Computed values

When adsorbed TaF on Si-terminated TaSi2(10-12) carrying 3.9 pre-adsorbed Cl per nm² (in-plane cell area 1.53 nm²) is calculated with rev-vdW-DF2, the nearest surface Si distance from adsorbate Ta is 2.51 angstrom, the shortest tantalum-tantalum bond from adsorbate to surface is 2.98 angstrom and the Ta–F bond distance in the adsorbate is 1.90 angstrom.